{"formula": "bare TiN(100)", "case": "surface Ti atom (bonded to 5 N, and to Cl of the adsorbate; level with the adsorbate-free surface's top heavy atom; one of 2 alike) beside the adsorbed product of the step MoO2Cl2 → MoO2Cl* + Cl*, coverage 0.86 per nm²", "xc": "RPBE ΔSCF on r2SCAN+rVV10 geometries", "remark": "its lab check passed, but had no case like this; its calibration, in a metal, may not carry over; the product may have lower forms", "core-level Ti 2p3/2 binding energy (from the Fermi level, calibrated to one measured line) [eV]": 455.00}
{"formula": "bare (001) surface of C54-TiSi2", "case": "surface Ti atom (bonded to 8 Si, and to F of the adsorbate; level with the adsorbate-free surface's top heavy atom) beside intact adsorbed HF, at a coverage of 0.64/nm²", "xc": "PBEsol ΔSCF on r2SCAN+rVV10 geometries", "remark": "its lab check passed, but had no case like this; the thin slab distorts; the surface is metastable, as it has a lower form; its calibration, in a metal, may not carry over", "core-level Ti 2p3/2 binding energy (from the Fermi level, calibrated to one measured line) [eV]": 453.96}